r²SCAN+SOC run on triclinic Sc5SeS5(010) surface in No. 2, 5.5 Å film finished: density of states within about 0.2 eV of the Fermi level = 0.380 states/eV per atom
vdW-DF-C09 run on orthorhombic Fe2HfSi2(010) surface in No. 57, 10.4 Å film (remark: doubtful) finished: density of states within about 0.2 eV of the Fermi level = 0.611 states/eV per atom, spin polarisation near the Fermi level = -8.24 %, largest spin moment on one atom = 1.250 μB
r²SCAN+D3(BJ)-ATM run on tetragonal Ti4CuGa5 in No. 83 finished: density of states within about 0.2 eV of the Fermi level = 0.563 states/eV per atom
WC run on tetragonal Sc4AsS3(100) surface in No. 139, 13.1 Å film (remark: doubtful) finished: density of states within about 0.2 eV of the Fermi level = 0.565 states/eV per atom
PBEsol run on trigonal Pd2Ag7(0001) surface in No. 162, 13.9 Å film (remark: doubtful) finished: density of states within about 0.2 eV of the Fermi level = 0.289 states/eV per atom
HSE06 run on monoclinic IrSi(010) surface in No. 14, 11.4 Å film finished: density of states within about 0.2 eV of the Fermi level = 0.190 states/eV per atom
HSE06 run on monoclinic In5Sn2Bi4(001) surface in No. 10, 11.0 Å film (remark: doubtful) finished: density of states within about 0.2 eV of the Fermi level = 0.394 states/eV per atom
PBEsol+SOC run on Sr2Ag2NiO2Se2 in I4/mmm finished: density of states within about 0.2 eV of the Fermi level = 0.614 states/eV per atom, largest spin moment on one atom = 0.680 μB, largest orbital moment on one atom, in size = 0.120 μB
HSE06 run on monoclinic AgGa2Al3(010) surface in No. 12, 4.3 Å film (remark: doubtful) finished: density of states within about 0.2 eV of the Fermi level = 0.317 states/eV per atom
BEEF-vdW run on cubic MgTi4O8(001) surface in No. 216, 4.2 Å film finished: density of states within about 0.2 eV of the Fermi level = 0.493 states/eV per atom
PBEsol run on tetragonal FeZn(110) surface in No. 123, 10.7 Å film finished: density of states within about 0.2 eV of the Fermi level = 0.542 states/eV per atom, spin polarisation near the Fermi level = -17.55 %, largest spin moment on one atom = 2.466 μB
HSE12s run on trigonal HfZrTaS6 in No. 149, nanosheet, 1 layer finished: density of states within about 0.2 eV of the Fermi level = 0.365 states/eV per atom
PBEsol run on rhombohedral Cu2Sn3(0001) surface in No. 167, 10.5 Å film finished: density of states within about 0.2 eV of the Fermi level = 0.502 states/eV per atom
HSE06 run on cubic Ag(311) surface in No. 225, 8.6 Å film finished: density of states within about 0.2 eV of the Fermi level = 0.254 states/eV per atom
HSE06 run on monoclinic Co7Ga3(100) surface in No. 12, 11.3 Å film (remark: doubtful: the cells may differ in a second way, such as a distortion that only some of them made, so their differences needn't come from the stated change) finished: density of states within about 0.2 eV of the Fermi level = 0.191 states/eV per atom, spin polarisation near the Fermi level = 36.44 %, largest spin moment on one atom = 2.042 μB
r2SCAN run on tetragonal TaZn8 in No. 139 finished: density of states within about 0.2 eV of the Fermi level = 0.378 states/eV per atom